According to r²SCAN+rVV10, a shorted FeCAP made of (001)-oriented Pca21 Hf₀.₅Zr₀.₅O₂ and (111)-oriented, titanium-terminated TiN electrodes (8 cation planes thick, ordered alloy, rock-salt TiN strained to fit the film, abrupt single-domain model, polarization counted from cubic fluorite, polarized from bottom to top, with one O vacancy between cation planes 7 and 8 from the bottom, on a site that is threefold in the bulk, one per 79 Å², neutral cell) (remark: not checked against measurements; the film became distorted at an interface) has a vacancy–Zr NN distance in the optimized structure of 1.88 Å, a vacancy–O NN distance in the optimized structure of 2.43 Å and a vacancy–Hf NN distance in the optimized structure of 1.99 Å.